crystal  system  method  remark  quadrupole coupling C_Q of ¹⁷O [MHz]
a-InGaZnO4 (low density, 5.24 g/cc)  O atom (bonded to 2 In and 1 Ga; 3.12 Å from the defect) at an O vacancy (charge +2; the missing O was bonded to 2 In and 1 Ga; nearest metals In at 2.4 Å, Ga at 2.5 Å, In at 2.6 Å, Ga at 3.2 Å and In at 3.4 Å)  LAK on r2SCAN geometries  such values missed their lab check; a learned potential made the glass  4.43